| formula | theory | remark | E_a relative to separately adsorbed reactants [eV] |
|---|---|---|---|
| the reaction Rh(CH2CHCH2)* + O* → Rh* + CH2CH(CH2)O* on Rh(211) | rev-vdW-DF2 | this method missed its lab check | 1.91 |
| the reaction (Cp)* + O* → cyclo[CCHCHCHCH]* + OH* on Ru(0001) | r2SCAN+rVV10//rev-vdW-DF2 | the same calculation in rev-vdW-DF2 missed its lab check | 1.85 |